DFT results

DFT-r2SCAN predicts that trigonal Ti3TaAl2N2 (#164) (ε_[11-20] = -1.5%, uniaxial) has a unit-cell parameter a of 2.967 Å, a unit cell dimension c of 27.82 Å, a density ρ of 6.423 g/cm3, an average nearest-neighbour interatomic distance of 2.279 Å, a shortest Al–neighbor distance in the first coordination shell of 2.813 Å and a maximum distance from Al to its first-shell neighbors of 2.967 Å.
DFT-PBEsol gives cubic Ge7C (#215) a near-Fermi-level density of states (DOS, window half-width ≈ 0.2 eV) of 0.099 states/eV per atom, an isotropic shear modulus μ (Hill approximation) of 48.82 GPa, a modulus of elasticity (Hill average) of 122.5 GPa, a C11 of 132.0 GPa, a C12 of 58.84 GPa and a C44 of 59.23 GPa.
DFT-PBEsol gives orthorhombic Ni2GeSi (#26) a formation energy of -0.47 eV per atom.
DFT-PBEsol gives SnGe12C3 (Pm) a formation energy of 0.44 eV per atom.
DFT-r2SCAN gives MgY5Mn3Ni3 (Imm2) (remark: doubtful: it includes the strain energy of another functional's geometry) a formation energy of -0.04 eV per atom.
PET-OMat-S (machine-learned potential) predicts that trigonal AuPd2AgSn2 (#156) has a lowest Γ-point phonon frequency excluding acoustic modes (imaginary reported as negative) of 42.84 1/cm.
TASK predicts that trigonal Mg3Zn3Se2Te4 (#156) has a directional harmonic mean hole mass ⟨1/m_h*⟩⁻¹ of 0.401 mₑ.
HSE06+BSE predicts that monoclinic Ca2Nb2O7 (#12) (under biaxial strain of -2% in the (001) plane) has a binding energy of the lowest zero-momentum exciton of 1.529 eV, an E_X (lowest bright state) of 4.347 eV and a refractive index n at 589 nm with electron-hole interaction of 1.980. As measured, unstrained Ca2Nb2O7 (phase not stated) has a refractive index of 2.17 (single crystal, greatest principal value).
DFT-r2SCAN gives tetragonal La2Hf2O5Se2 (#139) (under biaxial strain of -1.5% in the (001) plane) a (001) out-of-plane strain of 1.869 %.
DFT-HSE06 gives Al3PAsSb (P3m1) a computed band gap of 1.04 eV.
AM05 predicts that rhombohedral MgScInSiO6 (#146) has a CBM effective mass of 0.42 mₑ.
PET-OMat-S (machine-learned potential) gives monoclinic SrMnNiGa2 (#5) (remark: without LO-TO splitting) a top zone-centre optical mode of 250 1/cm.
DFT-HSE06 predicts that hexagonal K2In (#191) has an atomic volume of 42.3 Å3/atom.
PET-OMat-S (machine-learned potential) predicts that tetragonal Ti6CrWFe4 (#139) (remark: without LO-TO splitting) has a top zone-centre optical mode of 353 1/cm.
DFT-HSE06 predicts that Ca2Pt2In (C2/c) (+0.5% biaxial strain in the (100) plane) has an atomic volume of 23.0 Å3/atom.
DFT-PBEsol predicts that cubic Pb3P4 (#215) has an atomic volume of 25.7 Å3/atom.
TM predicts that rhombohedral Rh3Pt2 (#166) (remark: doubtful: it includes the strain energy of another functional's geometry) has a formation energy of 0.00 eV per atom.
WC gives TaPt3 (Pm-3m) (+1% biaxial strain in the (110) plane) a near-Fermi-level density of states (DOS, window half-width ≈ 0.2 eV) of 1.273 states/eV per atom, a Fermi velocity averaged over the Fermi surface of 2.523 10⁵ m/s, a strain-induced change in total energy of 3.582 meV atom⁻¹ and a mean biaxial stress (tension positive) of 3.789 GPa.
DFT-r2SCAN predicts that trigonal Hf3Si2N (#164) (remark: doubtful: it relaxed to a cell whose proportions differ from the given one's by over 8%) has a near-Fermi-level density of states (DOS, window half-width ≈ 0.2 eV) of 0.529 states/eV per atom.
DFT-r2SCAN gives rhombohedral Cs3MoO3H3 (#146) (ε_[1-100] = -1%, uniaxial) an atomic volume of 20.4 Å3/atom.
RS-DDH predicts that monoclinic Ge2H4O2SSe (#7) has a computed band gap of 4.03 eV.
r2SCAN+D3(BJ) gives trigonal KAlBiH (#156) a computed band gap of 1.24 eV.
DFT-HSE06 gives monoclinic Co3PtGe4 (#12) (constrained to the Co3NiGe4 lattice) a computed band gap of 0.00 eV.
DFT-PBEsol predicts that rhombohedral Cs2Rb2KCuAs2 (#166) (constrained to the Cs2Rb2KCuSb2 lattice) (remark: doubtful: the gap is so narrow that the bands may be crossed or inverted) has a computed smallest valence-to-conduction band gap at the same k-point of 0.263 eV.
EAM (force field) predicts that tetragonal Ti5Mo4Cu (#123) has a C44 of 92.02 GPa and a polycrystalline Poisson's ratio ν (Hill average) of 0.296.
AM05 gives YPb2 (Cmcm) (remark: doubtful: it includes the strain energy of another functional's geometry) a formation energy of -0.43 eV per atom. As measured, YPb2 (phase not stated) has a formation enthalpy of -111.7 kJ/mol (direct isoperibol calorimetry).
PET-OMAD-S (machine-learned potential) gives monoclinic Rh6SnPb (#12) (C2/m configuration) an atomic volume of 15.2 Å3/atom.
DFT-r2SCAN gives cubic MgCdGe (#216) (ε_[111] = +0.75%, uniaxial) a unit-cell parameter a of 6.423 Å, a density ρ of 5.249 g/cm3, an average nearest-neighbour interatomic distance of 2.777 Å, a shortest Cd–neighbor distance in the first coordination shell of 2.777 Å, a maximum distance from Cd to its first-shell neighbors of 2.793 Å and an average strain perpendicular to the loading direction of -0.173 %.
SevenNet-0 (machine-learned potential) predicts that hexagonal CrS (#194) (remark: not the ground state) has a C44 of 46.03 GPa, a polycrystalline Poisson's ratio ν (Hill average) of 0.260, a polycrystalline longitudinal sound velocity of 5.065 km/s, an aggregate shear-wave velocity V_S of 2.885 km/s and a Debye characteristic temperature from elastic data of 390.6 K.
DFT-HSE06 gives rutile VO2 (P42/mnm) (+4.5% shear strain between [001] and [100]) (remark: doubtful: the cells may be in different spin or electronic states, so their differences needn't come from the stated change) a largest atomic spin magnetic moment of 0.897 μB and a strain-induced change in total energy of -23.58 meV atom⁻¹.
PET-OMat-S (machine-learned potential) predicts that hexagonal Co3Fe (#194) has a formation energy of 0.02 eV per atom.
DFT-PBEsol gives Ta2Ir (I4/mmm) (+1% uniaxial strain along [001]) an atomic volume of 16.6 Å3/atom.